First-principles data

Task: estimate the DD-PBE0 on HSE06 geometries result for a substitutional C impurity at the Al site paired with a substitutional Ca impurity at the Al site in alpha-aluminium oxide (R-3c) (charge -1, spin 1/2, about C1 symmetry, nucleus: Ca with 6 O at 2.06 to 2.37 Å, part of the defect, 3.18 Å from the atom with the most spin).
Answer: quadrupole coupling eQVzz/h of ⁴³Ca -4.32 MHz and net spin on the atom (in its Voronoi cell) 0.003 electrons